First-principles data

According to RPBE//rev-vdW-DF2, the reaction MoCp2Cl2* + AlH2* → MoCp2Cl* + AlH2Cl* on Mo(110) (remark: the path may rise further; the barrier may be far too high, as the path may not begin at the reactant's lowest pose; only an estimate, as no saddle converged) has an activation barrier from the separately adsorbed reactants of 0.70 eV.

According to RPBE//rev-vdW-DF2, CH<sub>2</sub>CC* + O* → CHCC* + OH* on Ru(10-11) has an activation barrier from the separately adsorbed reactants of 1.81 eV.